| Formula | Space group | System | Functional | Electron affinity [eV] |
|---|---|---|---|---|
| Ga₂SeS₂(110) slab | I4₁md | terminated by Ga over a half-occupied layer of S and Se, from the bulk band edges | r2SCAN+rVV10 | 3.23 |
| pseudo-scheelite cesium perrhenate(101) slab | - | terminated by O over Cs, from the bulk band edges | HSE06 | 1.93 |